Formula; Symmetry; Theory; Remark; Highest-frequency Γ mode without LO–TO splitting [cm-1]
CaGeSeO6; P312; MACE-MPA-0 (machine-learned potential); without LO-TO splitting; 679
In2NZr6; Fm-3m; GGA-PBEsol; without LO-TO splitting; 471
CaPRu; P4/nmm; PET-OMAD-S (machine-learned potential); without LO-TO splitting; 352
SbSc2Se; Pmmn; GGA-PBEsol; without LO-TO splitting; 274
Pb5Se4Te; Immm; PET-OMat-S (machine-learned potential); without LO-TO splitting; 136
La2TaN3O; Immm; GGA-PBEsol; without LO-TO splitting; 659
AgAu2Ga2Sc; P-3m1; PET-OMAD-S (machine-learned potential); without LO-TO splitting; 207
CdPb4Te5; C2/m; GGA-PBEsol; "doubtful: it relaxed to a cell whose proportions differ from the given one's by over 8%; without LO-TO splitting"; 119
Ag2Al2Cu; Imm2; EAM (force field); "doubtful: it relaxed to a cell whose proportions differ from the given one's by over 8%; without LO-TO splitting"; 270
In4ScY3; P4/mmm; GGA-PBEsol; without LO-TO splitting; 189
In3GaPSb3; Cm; SevenNet-l3i5 (machine-learned potential); without LO-TO splitting; 326
AgCaLaMg; P4mm; GGA-PBEsol; without LO-TO splitting; 197
CoRhSe4Ti; Cm; MACE-MPA-0 (machine-learned potential); without LO-TO splitting; 265
AuIn4Ti5; P4/mmm; GGA-PBEsol; without LO-TO splitting; 239
ordered AlAs0.4Sb0.6; Cm; GGA-PBEsol; without LO-TO splitting; 342
Au2CNV4; P-3m1; GGA-PBEsol; without LO-TO splitting; 733
Mo6Ti; Fmmm; GGA-PBEsol; without LO-TO splitting; 262
AlPt5; Cmmm; PET-MAD-S 1.6 (machine-learned potential); without LO-TO splitting; 238
Ti3MoC3; Cmcm; GGA-PBEsol; without LO-TO splitting; 721
FeMnS3; P21/m; GGA-PBEsol; without LO-TO splitting; 384
AlBaGa; P4/nmm; GGA-PBEsol; without LO-TO splitting; 266
F3Ir2O2; C2/c; GGA-PBEsol; without LO-TO splitting; 776
AuCuF6; P21/c; SevenNet-0 (machine-learned potential); without LO-TO splitting; 441
Al2OSc6; Fm-3m; SevenNet-0 (machine-learned potential); without LO-TO splitting; 359
Nb6Ru7; R-3m; SevenNet-l3i5 (machine-learned potential); without LO-TO splitting; 244
HfTi2V2N5; I4/mmm; GGA-PBEsol; without LO-TO splitting; 648
GaLa3Si; P21/m; GGA-PBEsol; without LO-TO splitting; 276
Co3Fe4Pd; I4/mmm; PET-OMat-S (machine-learned potential); without LO-TO splitting; 271
CuInPd2; I4/mmm; GGA-PBEsol; without LO-TO splitting; 208
Sc5Si2Te2; Cmce; PET-OMat-S (machine-learned potential); without LO-TO splitting; 307
Cd2S2TeZn; Imm2; Stillinger-Weber (force field); without LO-TO splitting; 423
Pt2ScZn; P63/mmc; PET-OMAD-S (machine-learned potential); without LO-TO splitting; 220